Simulation summary

BaRh₂Ge₂ [I4/mmm], p-type transport | HSE06 with spin–orbit coupling | Seebeck coefficient at 900 K (doping 1e+18 per cm³) 1 μV/K | Seebeck coefficient at 900 K (doping 1e+19 per cm³) 1 μV/K | Seebeck coefficient at 900 K (doping 1e+20 per cm³) 2 μV/K | Seebeck coefficient at 900 K (doping 1e+21 per cm³) 4 μV/K
HgO [P3221], electrons | r2SCAN with spin–orbit coupling | Seebeck coefficient at 900 K (doping 1e+18 per cm³) -683 μV/K | Seebeck coefficient at 900 K (doping 1e+19 per cm³) -486 μV/K | Seebeck coefficient at 900 K (doping 1e+20 per cm³) -287 μV/K | Seebeck coefficient at 900 K (doping 1e+21 per cm³) -94 μV/K
alpha-ZrI₂, electron carriers | HSE06 with spin–orbit coupling | Seebeck coefficient at 900 K (doping 1e+18 per cm³) -95 μV/K | Seebeck coefficient at 900 K (doping 1e+19 per cm³) -293 μV/K | Seebeck coefficient at 900 K (doping 1e+20 per cm³) -342 μV/K | Seebeck coefficient at 900 K (doping 1e+21 per cm³) -149 μV/K
K₂Mg₅Sn₃ [I4/mmm], p-type transport | r2SCAN with spin–orbit coupling (remark: The undoped crystal's own electrons and holes change the coefficient by 10 μV/K or more up to 10²¹ per cm³ at 300 K, up to 10²¹ at 600 K and up to 10²¹ at 900 K, and the second set's often at heavier doping and lower temperature too. Those values, of which some even have their sign reversed, hang on the overlap, and on giving electrons and holes the same relaxation time. r2SCAN can close a real gap. HSE06 gives these bands no gap) | Seebeck coefficient at 900 K (doping 1e+18 per cm³) -46 μV/K | Seebeck coefficient at 900 K (doping 1e+19 per cm³) -45 μV/K | Seebeck coefficient at 900 K (doping 1e+20 per cm³) -38 μV/K | Seebeck coefficient at 900 K (doping 1e+21 per cm³) 32 μV/K